At the LDA level, Ba<sub>4</sub>Fe (Pm-3m, no. 221) (remark: doubtful) shows a Voigt–Reuss–Hill shear modulus of 8.46 GPa, a Young's modulus (Voigt–Reuss–Hill average) of 22.10 GPa, an elastic stiffness c11 of 25.91 GPa, an elastic stiffness c12 of 15.66 GPa, an elastic stiffness c44 of 11.83 GPa and a Poisson's ratio (Hill) of 0.307.
At the MACE-MPA-0 (machine-learned potential) level, Tl<sub>2</sub>Se (thallous selenide) (P-3m1, no. 164) (in the unit cell of In<sub>2</sub>Se) shows a Voigt–Reuss–Hill shear modulus of 11.67 GPa, a Young's modulus (Voigt–Reuss–Hill average) of 31.70 GPa, an elastic stiffness c11 of 52.57 GPa, an elastic stiffness c12 of 20.96 GPa, an elastic stiffness c13 of 35.72 GPa and an elastic stiffness c33 of 51.72 GPa.
At the SevenNet-l3i5 (machine-learned potential) level, UAgSn (P6<sub>3</sub>/mmc, no. 194) shows a Voigt–Reuss–Hill shear modulus of 40.06 GPa, a Young's modulus (Voigt–Reuss–Hill average) of 100.9 GPa, an elastic stiffness c11 of 130.4 GPa, an elastic stiffness c12 of 58.02 GPa, an elastic stiffness c13 of 36.75 GPa and an elastic stiffness c33 of 112.5 GPa.
According to MACE-MPA-0 (machine-learned potential), Mg<sub>3</sub>CdZnSeTe<sub>4</sub> (Cm, no. 8) has a Voigt–Reuss–Hill shear modulus of 14.68 GPa, a Young's modulus (Voigt–Reuss–Hill average) of 38.98 GPa, a Poisson's ratio (Hill) of 0.328, a speed of sound (longitudinal, polycrystalline) of 3.657 km/s, a polycrystalline shear wave velocity of 1.850 km/s and an elastic Debye temperature θ<sub>D</sub> of 193.4 K.
At the SevenNet-l3i5 (machine-learned potential) level, alpha-GaAgO2 (R-3m) shows a Voigt–Reuss–Hill shear modulus of 43.40 GPa, a Young's modulus (Voigt–Reuss–Hill average) of 117.7 GPa, an elastic stiffness c11 of 205.5 GPa, an elastic stiffness c12 of 75.64 GPa, an elastic stiffness c13 of 80.80 GPa and an elastic stiffness c33 of 389.1 GPa.
At the PET-MAD-S 1.6+D3(BJ) (machine-learned potential) level, K2Na2PoTe (P4/nmm) shows a Voigt–Reuss–Hill shear modulus of 10.32 GPa, a Young's modulus (Voigt–Reuss–Hill average) of 26.17 GPa, an elastic stiffness c11 of 36.49 GPa, an elastic stiffness c12 of 6.34 GPa, an elastic stiffness c13 of 13.52 GPa and an elastic stiffness c33 of 28.94 GPa.
At the PET-OMAD-S (machine-learned potential) level, Sr<sub>2</sub>IrPt<sub>3</sub>In<sub>4</sub> (P-4m2, no. 115) shows a Voigt–Reuss–Hill shear modulus of 12.58 GPa, a Young's modulus (Voigt–Reuss–Hill average) of 36.05 GPa, an elastic stiffness c11 of 106.6 GPa, an elastic stiffness c12 of 67.07 GPa, an elastic stiffness c13 of 89.40 GPa and an elastic stiffness c33 of 132.2 GPa.
According to SevenNet-l3i5 (machine-learned potential), MgWMn2B4 (Pmmm) (on the lattice of MgCrMn2B4) has a Voigt–Reuss–Hill shear modulus of 86.30 GPa, a Young's modulus (Voigt–Reuss–Hill average) of 234.0 GPa, a Poisson's ratio (Hill) of 0.356, a speed of sound (longitudinal, polycrystalline) of 6.781 km/s, a polycrystalline shear wave velocity of 3.209 km/s and an elastic Debye temperature θ<sub>D</sub> of 517.8 K.
According to SevenNet-l3i5+D3(BJ) (machine-learned potential), Sr3Bi2Se4Te2 (R-3m) has a Voigt–Reuss–Hill shear modulus of 19.62 GPa, a Young's modulus (Voigt–Reuss–Hill average) of 50.91 GPa, an elastic stiffness c11 of 69.30 GPa, an elastic stiffness c12 of 26.05 GPa, an elastic stiffness c13 of 32.54 GPa and an elastic stiffness c33 of 56.67 GPa.
According to PET-MAD-S 1.6 (machine-learned potential), Y<sub>4</sub>H<sub>11</sub>F (Cm, no. 8) has a Voigt–Reuss–Hill shear modulus of 50.17 GPa, a Young's modulus (Voigt–Reuss–Hill average) of 123.9 GPa, a Poisson's ratio (Hill) of 0.235, a speed of sound (longitudinal, polycrystalline) of 5.983 km/s, a polycrystalline shear wave velocity of 3.520 km/s and an elastic Debye temperature θ<sub>D</sub> of 541.2 K.
At the MACE-MPA-0 (machine-learned potential) level, Au<sub>2</sub>Cu<sub>3</sub>NiBi<sub>2</sub> (Amm2, no. 38) shows a Voigt–Reuss–Hill shear modulus of 18.86 GPa, a Young's modulus (Voigt–Reuss–Hill average) of 52.59 GPa, a Poisson's ratio (Hill) of 0.394, a speed of sound (longitudinal, polycrystalline) of 2.987 km/s, a polycrystalline shear wave velocity of 1.250 km/s and an elastic Debye temperature θ<sub>D</sub> of 159.9 K.
According to PET-OMat-S (machine-learned potential), HfTi<sub>2</sub>Zn<sub>3</sub> (P4/mmm, no. 123) has a Voigt–Reuss–Hill shear modulus of 48.67 GPa, a Young's modulus (Voigt–Reuss–Hill average) of 127.6 GPa, an elastic stiffness c11 of 139.5 GPa, an elastic stiffness c12 of 99.27 GPa, an elastic stiffness c13 of 99.22 GPa and an elastic stiffness c33 of 137.8 GPa.
At the PET-MAD-S 1.6 (machine-learned potential) level, La4Pb3 (R-3) shows a Voigt–Reuss–Hill shear modulus of 19.51 GPa, a Young's modulus (Voigt–Reuss–Hill average) of 51.28 GPa, an elastic stiffness c11 of 67.96 GPa, an elastic stiffness c12 of 34.25 GPa, an elastic stiffness c13 of 34.65 GPa and an elastic stiffness c33 of 70.83 GPa.
At the HSE06 level, YTaGe (P4/nmm, no. 129) shows a Voigt–Reuss–Hill shear modulus of 54.44 GPa, a Young's modulus (Voigt–Reuss–Hill average) of 140.9 GPa, an elastic stiffness c11 of 162.1 GPa, an elastic stiffness c12 of 130.5 GPa, an elastic stiffness c13 of 60.60 GPa and an elastic stiffness c33 of 202.8 GPa.
At the MACE-MPA-0 (machine-learned potential) level, CrPt<sub>9</sub>Ag<sub>2</sub> (P4/mmm, no. 123) shows a Voigt–Reuss–Hill shear modulus of 67.64 GPa, a Young's modulus (Voigt–Reuss–Hill average) of 182.7 GPa, an elastic stiffness c11 of 264.2 GPa, an elastic stiffness c12 of 173.3 GPa, an elastic stiffness c13 of 172.2 GPa and an elastic stiffness c33 of 267.5 GPa.
At the MACE-MPA-0 (machine-learned potential) level, BaCuTeO6 (P-31m) shows a Voigt–Reuss–Hill shear modulus of 13.63 GPa, a Young's modulus (Voigt–Reuss–Hill average) of 37.45 GPa, a maximum zone-centre phonon frequency ω<sub>max</sub> of the modelled cell of 616.4 cm⁻¹, an energy per atom referenced to the P312 atomic arrangement of 198.4 meV atom⁻¹, a Poisson's ratio (Hill) of 0.374 and a speed of sound (longitudinal, polycrystalline) of 3.733 km/s.
At the SevenNet-l3i5 (machine-learned potential) level, Mg<sub>2</sub>Sn<sub>3</sub>O<sub>8</sub> (C2/m, no. 12) shows a Voigt–Reuss–Hill shear modulus of 46.56 GPa, a Young's modulus (Voigt–Reuss–Hill average) of 122.6 GPa, a Poisson's ratio (Hill) of 0.317, a speed of sound (longitudinal, polycrystalline) of 5.746 km/s, a polycrystalline shear wave velocity of 2.975 km/s and an elastic Debye temperature θ<sub>D</sub> of 422.4 K.
At the r2SCAN level, Cu2InGaSe2Te2 (C2) shows a Voigt–Reuss–Hill shear modulus of 25.45 GPa, a Young's modulus (Voigt–Reuss–Hill average) of 66.51 GPa, a Poisson's ratio (Hill) of 0.306, a speed of sound (longitudinal, polycrystalline) of 3.967 km/s and a polycrystalline shear wave velocity of 2.096 km/s.
At the WC level, Na<sub>2</sub>AgF<sub>3</sub> (P-3m1, no. 164) shows a Voigt–Reuss–Hill shear modulus of 10.08 GPa, a Young's modulus (Voigt–Reuss–Hill average) of 28.45 GPa, an elastic stiffness c11 of 72.24 GPa, an elastic stiffness c12 of 34.99 GPa and an elastic stiffness c13 of 45.12 GPa.
At the MACE-MPA-0+D3(BJ) (machine-learned potential) level, Al<sub>7</sub>P<sub>5</sub>As<sub>2</sub> (I-4m2, no. 119) shows a Voigt–Reuss–Hill shear modulus of 41.56 GPa, a Young's modulus (Voigt–Reuss–Hill average) of 109.5 GPa, an elastic stiffness c11 of 165.5 GPa, an elastic stiffness c12 of 48.06 GPa, an elastic stiffness c13 of 83.52 GPa and an elastic stiffness c33 of 134.0 GPa.
At the PET-OMat-S (machine-learned potential) level, Ti<sub>2</sub>HfC (P6<sub>3</sub>/mmc, no. 194) shows a Voigt–Reuss–Hill shear modulus of 50.09 GPa, a Young's modulus (Voigt–Reuss–Hill average) of 132.1 GPa, an elastic stiffness c11 of 233.1 GPa, an elastic stiffness c12 of 95.80 GPa, an elastic stiffness c13 of 69.34 GPa and an elastic stiffness c33 of 175.6 GPa.
At the PET-OMat-S (machine-learned potential) level, Fe<sub>4</sub>Al<sub>3</sub> (I4/mmm, no. 139) shows a Voigt–Reuss–Hill shear modulus of 63.38 GPa, a Young's modulus (Voigt–Reuss–Hill average) of 161.4 GPa, an elastic stiffness c11 of 152.9 GPa, an elastic stiffness c12 of 93.13 GPa, an elastic stiffness c13 of 104.6 GPa and an elastic stiffness c33 of 160.0 GPa.
According to r2SCAN, Sc6In2BN (P4/mmm) has a Voigt–Reuss–Hill shear modulus of 79.96 GPa, a Young's modulus (Voigt–Reuss–Hill average) of 187.8 GPa, an elastic stiffness c11 of 202.1 GPa, an elastic stiffness c12 of 42.57 GPa, an elastic stiffness c13 of 40.76 GPa and an elastic stiffness c33 of 211.6 GPa.
According to PBEsol, BiTl<sub>2</sub>FeO<sub>6</sub> (R3, no. 146) (remark: not the ground state) has a Voigt–Reuss–Hill shear modulus of 37.19 GPa, a Young's modulus (Voigt–Reuss–Hill average) of 101.4 GPa, an elastic stiffness c11 of 201.1 GPa, an elastic stiffness c12 of 111.4 GPa, an elastic stiffness c13 of 94.95 GPa and an elastic stiffness c33 of 136.4 GPa.
According to SevenNet-0+D3(BJ) (machine-learned potential), NaHSe (sodium hydroselenide) (P2<sub>1</sub>/m, no. 11) has a Voigt–Reuss–Hill shear modulus of 7.28 GPa, a Young's modulus (Voigt–Reuss–Hill average) of 19.25 GPa, a Poisson's ratio (Hill) of 0.323, a speed of sound (longitudinal, polycrystalline) of 2.966 km/s, a polycrystalline shear wave velocity of 1.517 km/s and an elastic Debye temperature θ<sub>D</sub> of 193.0 K.
At the SevenNet-0 (machine-learned potential) level, MnFeCo<sub>2</sub>Ni<sub>4</sub> (Pmm2, no. 25) shows a Voigt–Reuss–Hill shear modulus of 56.13 GPa, a Young's modulus (Voigt–Reuss–Hill average) of 151.1 GPa, a Poisson's ratio (Hill) of 0.346, a speed of sound (longitudinal, polycrystalline) of 5.272 km/s, a polycrystalline shear wave velocity of 2.556 km/s and an elastic Debye temperature θ<sub>D</sub> of 382.2 K.
At the MACE-MPA-0 (machine-learned potential) level, In<sub>3</sub>AlNSb<sub>3</sub> (P3m1, no. 156) shows a Voigt–Reuss–Hill shear modulus of 5.32 GPa, a Young's modulus (Voigt–Reuss–Hill average) of 15.38 GPa, an elastic stiffness c11 of 54.26 GPa, an elastic stiffness c12 of 53.18 GPa, an elastic stiffness c13 of 31.21 GPa and an elastic stiffness c33 of 79.47 GPa.
At the EAM (force field) level, Co<sub>2</sub>PdNi<sub>2</sub> (C2/m, no. 12) shows a Voigt–Reuss–Hill shear modulus of 55.61 GPa, a Young's modulus (Voigt–Reuss–Hill average) of 149.8 GPa, a Poisson's ratio (Hill) of 0.347, a speed of sound (longitudinal, polycrystalline) of 4.994 km/s, a polycrystalline shear wave velocity of 2.418 km/s and an elastic Debye temperature θ<sub>D</sub> of 354.1 K.
According to PET-OMAD-S (machine-learned potential), SrLaCu<sub>2</sub>Al<sub>12</sub> (I4/mmm, no. 139) has a Voigt–Reuss–Hill shear modulus of 34.52 GPa, a Young's modulus (Voigt–Reuss–Hill average) of 88.67 GPa, an elastic stiffness c11 of 110.0 GPa, an elastic stiffness c12 of 32.68 GPa, an elastic stiffness c13 of 55.06 GPa and an elastic stiffness c33 of 116.9 GPa.
According to PET-OMAD-S (machine-learned potential), Ga<sub>7</sub>As<sub>3</sub>Bi<sub>4</sub> (R3m, no. 160) has a Voigt–Reuss–Hill shear modulus of 21.22 GPa, a Young's modulus (Voigt–Reuss–Hill average) of 55.33 GPa, an elastic stiffness c11 of 76.66 GPa, an elastic stiffness c12 of 31.94 GPa, an elastic stiffness c13 of 29.26 GPa and an elastic stiffness c33 of 89.29 GPa.
At the MACE-MPA-0 (machine-learned potential) level, CrPt2Al4 (R-3m) shows a Voigt–Reuss–Hill shear modulus of 79.71 GPa, a Young's modulus (Voigt–Reuss–Hill average) of 203.6 GPa, an elastic stiffness c11 of 267.8 GPa, an elastic stiffness c12 of 109.4 GPa, an elastic stiffness c13 of 84.51 GPa and an elastic stiffness c33 of 277.0 GPa.
According to Stillinger-Weber (force field), Hg<sub>2</sub>Zn<sub>2</sub>S<sub>3</sub>Te (Cm, no. 8) has a Voigt–Reuss–Hill shear modulus of 25.92 GPa, a Young's modulus (Voigt–Reuss–Hill average) of 69.34 GPa, a Poisson's ratio (Hill) of 0.338, a speed of sound (longitudinal, polycrystalline) of 4.064 km/s, a polycrystalline shear wave velocity of 2.013 km/s and an elastic Debye temperature θ<sub>D</sub> of 231.6 K.